crystal & symmetry & functional & electronic DOS at the Fermi energy [per eV per atom] \\
\hline
tetragonal Ba₂Pt₄ZnSn₃ & P4̄m2 & DFT (r2SCAN) & 0.52 \\